Computed values

ThNF [R-3m] by DFT-r2SCAN → lowest q = 0 optical phonon frequency ν_opt (minus sign if imaginary) 99.24 1/cm
cubic AlNiPdZr [F-43m] by r2SCAN+rVV10 → mean atomic volume 15.3 Å³ per atom
tetragonal Zr3Sc [P4/mmm] by DFT-PBEsol → (ρλ)_avg over directions 9.357 10⁻¹⁶ Ω m², ρλ figure of merit for basal-plane transport 8.581 10⁻¹⁶ Ω m², ρ0λ along c 11.42 10⁻¹⁶ Ω m², isotropic Poisson ratio (VRH) 0.337, polycrystalline longitudinal sound velocity 4.558 km s⁻¹, shear sound speed (polycrystalline) 2.261 km s⁻¹
orthorhombic Al2In2NP3 [Amm2], in the unit cell of In2Al2NAs3 by PET-OMAD-S (machine-learned potential) → lowest q = 0 optical phonon frequency ν_opt (minus sign if imaginary) 53.86 1/cm
rhombohedral Lu2MgGeO6 [R3], -2.4% equibiaxial strain in (0001) by HSE06+BSE → refractive index n at 589 nm with electron-hole interaction 2.033
IrPtCu2Al4 [Cmm2] by r2SCAN+SOC → DOS within ~0.2 eV of EF 0.262 states/eV per atom
SrCu2Si [P63/mmc] by DFT-r2SCAN → formation enthalpy -0.32 eV atom⁻¹
CsLiZnF6 [P312] by PET-MAD-S 1.6 (machine-learned potential) (remark: without LO-TO splitting) → highest-frequency Γ mode without LO–TO splitting 484 1/cm
rhombohedral PbIn2I6 [R3] by DFT-r2SCAN → mass per unit volume 5.142 g/cm³, mean nearest-neighbour (NN) spacing 3.027 angstrom, unit-cell parameter a 8.084 angstrom, cell parameter along the c axis 20.51 angstrom, mean distance between the I site and its first-shell neighbors 3.146 angstrom
orthorhombic ZrGeO4 [Cmmm], P = 2 GPa by r2SCAN0 → calculated lowest direct bandgap 4.314 eV
rhombohedral Cu4SrP2 [R-3m], in the unit cell of BaCu4P2 by DFT-r2SCAN → DOS within ~0.2 eV of EF 0.222 states/eV per atom
rhombohedral AlInMgO4 [R3m] by DFT-PBEsol → static dielectric constant ε0 8.9